fragmentation of gas-phase PtCl2(CO)⁺ to CO⁺ and neutral PtCl2
functional: ωB97M-V//ωB97X-D3(BJ)
remark: not checked against measurements
dissociation energy at 0 K: 5.82 eV

cubic BP, iron substitutional on boron, chemical potentials referenced to the elemental phases
functional: r2SCAN with HSE06 band edges
remark: not checked against measurements
midgap formation energy: 3.12 eV
lowest-formation-energy charge state at midgap: 0.00 e

isolated neutral Br–Zr diatomic system, lowest state found, classical two-body scattering using the repulsive portion of V(R), COM collision energy
functional: scalar-relativistic MP2
remark: not checked against measurements; less sure, as one determinant describes the pair poorly
diffusion cross section at 100 eV: 4.83 Å²
diffusion cross section at 300 eV: 2.95 Å²
diffusion cross section at 1000 eV: 1.54 Å²
diffusion cross section at 3000 eV: 0.815 Å²

gaseous AlCl2(NHiPr)
functional: PBE0-D3(BJ)
distance from the central Al to the ligand Cl atom: 2.083 Å
distance from the central Al to the ligand N atom: 1.746 Å
intrinsic atomic orbital (IAO) charge of the central Al atom: 1.09 e
q_Bader(Al), central atom: 2.41 e